Q: What does DFT-HSE06 give for Pd on Zr's site in monoclinic ZrO2 (P21/c) (charge +1, spin 1/2, about C1 symmetry, nucleus: O with 3 Zr at 2.05 to 2.21 Å, 2.76 Å from the atom with the most spin) (remark: a lower, rearranged state exists)?
A: The ¹⁷O principal hyperfine coupling constant (smallest in magnitude) is -0.66 MHz, the principal component of A(¹⁷O) with the second-largest magnitude is -0.99 MHz, the oxygen-17 hyperfine interaction tensor eigenvalue farthest from zero is -24.2 MHz and the core-polarization contribution to the ¹⁷O isotropic hyperfine coupling constant is 6.48 MHz.

Q: What does ωB97M-V//ωB97X-D3(BJ) give for gaseous W(C2H4)(CO)5 (name: pentacarbonyl(ethylene)tungsten) (remark: not checked against measurements)?
A: The adiabatic electron affinity (anion is a weakly bound complex of fragments) is 0.62 eV and the VDE (anion optimizes to a loose complex of fragments) is 2.14 eV.

Task: estimate the LAK on r2SCAN geometries result for GaSb (space group F-43m) doped with Be to 1.1×10²¹ cm⁻³ (6.25% substitution of Ga) (neutral dopant repeated periodically, cell clamped at the dopant-free r2SCAN+rVV10 lattice, SO coupling ignored) (remark: the same calculation in HSE06 missed its lab check).
Answer: upward shift of the absorption onset energy 0.761 eV, hole conductivity effective mass 0.358 m_e and Drude plasma frequency 2.06 eV

Task: estimate the r2SCAN ΔSCF on r2SCAN+rVV10 geometries result for an O atom (bonded to S, and to Ti of the surface; one of 2 alike) of intact adsorbed SO2 on bare (100) face of TiN (at a coverage of 0.86/nm²) (remark: not checked against measurements).
Answer: BE(O 1s) + Φ(adsorbate-free surface) − BE(O 1s, O bonded to S in SO2 gas) -6.23 eV, O 1s BE shift, initial-state part (adsorbate-free surface WF added, reference: O bonded to S in gas-phase SO2) -2.69 eV and electronic relaxation part of the work-function-corrected oxygen 1s XPS shift vs. O attached to S in SO2 vapour (Φ of the adsorbate-free surface added) -3.54 eV

Task: estimate the DFT-r2SCAN result for an In atom (with a share of the trapped electrons; neighbours O at 2.11, 2.12 and 2.13 Å; nearest metal Ga at 2.62 Å; 5.15 Å from the defect) at an O vacancy holding one H (charge -1; as H on metal; the missing O was bonded to 3 Ga; nearest metals Ga at 1.8 Å, Ga at 1.8 Å, Ga at 2.6 Å, Ga at 3.4 Å and Ga at 3.5 Å) in amorphous In-Ga mixed oxide with a molar In-to-Ga ratio of 1:5 (remark: such values missed their lab check, which had only other elements; a learned potential made the glass; metals trap two of the electrons, and in HSE06 such forms are almost never as stable as charge +1; includes a lasting rearrangement of the glass).
Answer: nuclear quadrupole interaction constant C_Q(¹¹⁵In) -281 MHz and quadrupolar asymmetry parameter η_Q 0.40

Q: What does RPBE give for ruthenium on Sc sites in the Al3Sc(111) / Ti-terminated TiN(111) coincidence interface (0.87 nm² of interface per solute atom, surface cell ratio 1:4, relative rotation 0°, residual TiN strain -3.4% / -3.4%) (remark: the same calculation in r2SCAN missed its lab check; an idealized interface, with no sites tried inside the TiN; the conductor would break within itself first)?
A: The Rice-Wang change in work of separation per solute atom, solute on the Al3Sc fracture surface (negative if embrittling) is 0.22 eV.

Task: estimate the r2SCAN ΔSCF on r2SCAN+rVV10 geometries result for an N atom (bonded to N, and to 3 W of the surface) of intact adsorbed N2O on bare W(110) slab (at a coverage of 0.88/nm²) (remark: not checked against measurements; at best metastable, as a reacted form is lower).
Answer: N 1s XPS BE shift (ref. N bonded to N in N2O gas, adsorbate-free surface WF added) -5.78 eV, initial-state component of the N 1s binding-energy shift with respect to N bonded to one other N in the free N2O molecule (vacuum-referenced by adding the adsorbate-free surface's work function) -0.33 eV and N 1s binding-energy shift due to final-state effects (relative to N bonded to N in N2O gas, with the adsorbate-free surface's work function added) -5.45 eV

Task: estimate the transition-state theory with Eckart tunneling on r2SCAN-D4//ωB97X-D3(BJ) result for the gas-phase oxidative-addition pathway from Ni(CO)3 + HF to NiHF(CO)3 (remark: the same calculation in ωB97M-V missed its lab check on rates; may be far slower at low pressure).
Answer: base-10 logarithm of the limiting high-pressure rate constant k_∞ in cm³ molecule⁻¹ s⁻¹ at 100 °C -31.4, base-10 logarithm of the limiting high-pressure rate constant k_∞ in cm³ molecule⁻¹ s⁻¹ at 200 °C -27.3, base-10 logarithm of the limiting high-pressure rate constant k_∞ in cm³ molecule⁻¹ s⁻¹ at 300 °C -24.7 and base-10 logarithm of the limiting high-pressure rate constant k_∞ in cm³ molecule⁻¹ s⁻¹ at 400 °C -22.8

Q: What does HSE06 on r2SCAN+rVV10 geometries give for ZrO2 + 3.12 at.% Ge + 3.12 at.% Ti (cation basis), orthorhombic Pbca, antipolar (0 GPa, Zr30GeTiO64 quasirandom supercell, single configuration) (remark: not checked against measurements)?
A: The energy referenced to the polar Pca21 structure is 12.9 meV per formula unit.

Task: estimate the DFT-PBEsol result for antipolar o-ZrO2 (Pbca) with Ce substituted at 12.5% of the cation sites (in-plane cell vectors of the polar phase's (111) plane scaled by 0% biaxial strain, own orientation of lowest energy, one special quasi-random Zr28Ce4O64 cell) (remark: not checked against measurements).
Answer: energy relative to the polar orthorhombic Pca2_1 film -1.1 meV per formula unit

Task: estimate the r2SCAN+rVV10//rev-vdW-DF2 result for the surface reaction SiHCl3_ad → SiHCl2_ad + Cl_ad on Si-terminated WSi2(112) (tetragonal phase) in the presence of 14.5 coadsorbed F per nm² (slab cell with a surface area of 1.24 nm²) (remark: the same calculation in rev-vdW-DF2 missed its lab check on clean surfaces' barriers; the surface itself rearranges; the layer rearranges into a lower form than its reference; the layer has a lower arrangement that the search missed; counts from the reactant's rearranged layer; the top may be too high, as its layer is in a higher form than the reactant's; may include a further rebuilding of the surface; only an estimate, as no saddle converged).
Answer: intrinsic activation energy of the surface step, from the adsorbed reactant 2.66 eV

Q: What does r2SCAN with HSE06 band edges give for As on Mg's site in MgZn7Se8 (F-43m) (an ordered alloy) (remark: a charge may not be stable)?
A: The highest stable defect charge state is 2 e.